Computed values

Task: estimate the DFT (r2SCAN) result for monoclinic LiCePu2S4 (space group P2/m).
Answer: magnetic moment 0.00 μB per atom

Task: estimate the DFT (r2SCAN) result for orthorhombic Tb3Zn11 (space group Immm).
Answer: interband ε2 (0.5 eV) 79, interband ε2 (0.75 eV) 44, interband ε2 (1 eV) 33, interband ε2 (1.25 eV) 35, interband ε2 (1.5 eV) 32 and interband ε2 (2 eV) 20

Task: estimate the r²SCAN shifted to the HSE06 gap result for BiMg2O2(AsO4) (space group Cmcm).
Answer: onset of direct absorption at 1 per μm 4.93 eV, calculated onset above band gap 0.08 eV, onset of direct absorption at 10 per μm 5.43 eV, direct absorption at 589 nm 0.00 per μm and efficiency of an ideal solar cell 0.5 μm thick by direct absorption 0.0 %

Task: estimate the DFT (r2SCAN) result for orthorhombic Pd2IrO6 (space group Pnnm).
Answer: magnetic moment 0.11 μB per atom

Task: estimate the DFT (r2SCAN) result for Ca4PS2Cl (space group I4/mmm).
Answer: calculated least direct gap 1.83 eV

Q: What does DFT (r2SCAN) give for rhombohedral Mg2Ni3Al (space group R-3m)?
A: The resistivity times mean free path along worst axis is 21.1 ×10⁻¹⁶ Ω m².

Task: estimate the DFT (r2SCAN) result for tetragonal Ir3Pt (space group P4/mmm).
Answer: mean Bader basin volume (Ir) 14.3 Å³ and mean Bader basin volume (Pt) 15.1 Å³

Task: estimate the r²SCAN+rVV10 result for triclinic C9H10NO12Tb (space group P-1).
Answer: distance to the next valence band 0.00 eV

Task: estimate the r²SCAN+SOC result for rhombohedral GaS (space group R3m).
Answer: valence spin splitting 0.00 meV and conduction spin splitting 0.00 meV

Q: What does r²SCAN+U give for monoclinic SrCrF6 (space group C2/m)?
A: The electron mass (at 5° from c) is 6.8 m_e, the electron mass (along b) is 26 m_e and the electron mass (at 5° from the normal to the bc plane) is 36 m_e.

Q: What does DFT (r2SCAN) give for orthorhombic Sc6AgGa5 (space group Cmmm)?
A: The mean Bader basin volume (Sc) is 12.2 Å³, the mean Bader basin volume (Ag) is 24.9 Å³ and the mean Bader basin volume (Ga) is 25.8 Å³.

Q: What does hybrid DFT (HSE06) give for monoclinic Sr2NpVO6 (space group P2_1/c)?
A: The calculated band gap is 1.91 eV.